Simulation summary

With SevenNet-l3i5 (machine-learned potential), we obtain for a neutral nitrogen vacancy in CdCsN3O6 [R3] (33-atom simulation cell, with respect to the elemental phases) a defect formation energy of 1.51 eV.
With GGA-PBEsol, we obtain for a neutral ruthenium-on-titanium antisite in SnIrRuTi [I-4m2] (32-atom simulation cell, with respect to the elemental phases) a defect formation energy of 2.66 eV.
With rev-vdW-DF2, we obtain for a neutral magnesium-on-yttrium antisite in Pt2YMg4 [P42/mnm] (28-atom simulation cell, with respect to the elemental phases) (remark: doubtful: it includes the strain energy of another functional's geometry) a defect formation energy of 1.23 eV.
Calculations on a neutral sulfur vacancy (site 2 of 2) in α-Cu2BaS2 (40-atom simulation cell, with respect to the elemental phases) with r²SCAN yield a defect formation energy of 3.42 eV.
Calculations on a neutral Ir vacancy in TiIrPt2 [P4/mmm] (32-atom cell, from the pure elements) with r²SCAN-L (remark: doubtful: it includes the strain energy of another functional's geometry) yield a defect formation energy of 1.39 eV.
With HSE, we obtain for a neutral indium vacancy (site 4 of 6) in In6P2As3Sb [P3m1] (36-atom simulation cell, with respect to the elemental phases) (remark: doubtful: it includes the strain energy of another functional's geometry) a defect formation energy of -0.10 eV.
Calculations on a neutral tellurium-on-sulfur antisite (site 3 of 3) in Ga2In2S3Te [P3m1] (32-atom simulation cell, with respect to the elemental phases) with LDA (remark: doubtful: it includes the strain energy of another functional's geometry) yield a defect formation energy of 0.45 eV.
With HSE, we obtain for a neutral Sn vacancy (11-fold site) in Mg2Pd3Sn2 [R3m] (28-atom cell, from the pure elements) (remark: doubtful: it includes the strain energy of another functional's geometry) a defect formation energy of 2.02 eV.
With LDA, we obtain for a neutral aluminum-on-arsenic antisite (site 2 of 4) in Al7P3As4 [R3m] (56-atom simulation cell, with respect to the elemental phases) (remark: doubtful: it includes the strain energy of another functional's geometry) a defect formation energy of 3.32 eV.
With MACE-MPA-0 (machine-learned potential), we obtain for a neutral interstitial hydrogen atom in Ir12Hf3Sc [P4/mmm] (32-atom simulation cell, with respect to the elemental phases) a defect formation energy of 0.08 eV.
Calculations on a neutral silver vacancy (next to 3 Ag, 3 Ir and 8 Sc) in Ag3IrSc4 [R-3m] (32-atom simulation cell, with respect to the elemental phases) with HSE (remark: doubtful: it includes the strain energy of another functional's geometry) yield a defect formation energy of 0.76 eV.
Calculations on a neutral interstitial nitrogen atom in NbTaHf2C4 [I4/mmm] (32-atom simulation cell, with respect to the elemental phases) with PET-OMat-S (machine-learned potential) yield a defect formation energy of 3.29 eV.
Calculations on a neutral silicon vacancy (site 2 of 3) in AgNi3La2Si4 [P-4m2] (30-atom simulation cell, with respect to the elemental phases) with GGA-PBEsol yield a defect formation energy of 2.63 eV.
Calculations on a neutral palladium-on-ruthenium antisite in PdPt4Ru [P4/mmm] (54-atom simulation cell, with respect to the elemental phases) with PET-OMAD-S (machine-learned potential) yield a defect formation energy of 0.04 eV.
With r²SCAN+D4, we obtain for a neutral silver vacancy (site 1 of 4) in BiIn2Ag9 [P4/mmm] (24-atom simulation cell, with respect to the elemental phases) a defect formation energy of 0.55 eV.
With HSE, we obtain for a neutral O vacancy (next to 2 Zr) in Ba2ZrSnO6 [P4/mmm] (30-atom cell, from the pure elements) (remark: doubtful: it includes the strain energy of another functional's geometry) a defect formation energy of 6.84 eV.